When V$_3$Mo$_2$Rh (P4/mmm) (at the lattice parameters of Ta$_3$Mo$_2$Rh) is calculated with rev-vdW-DF2, the density of states within about 0.2 eV of the Fermi level is 0.979 states/eV per atom.